First-principles data

bare GaSb(110), reaction Ga(C2H5)3(g) → Ga(C2H5)2* + C2H5* (dissociative adsorption; Ga(C2H5)2 goes to the Sb atom and C2H5 to the Ga atom) at two bonded surface atoms (bare Ga and bare Sb), in-plane supercell area 1.58 nm² by r2SCAN+rVV10 => length of the new Ga-Sb bond in the product 2.63 Å, length of the new C-Ga bond in the product 1.99 Å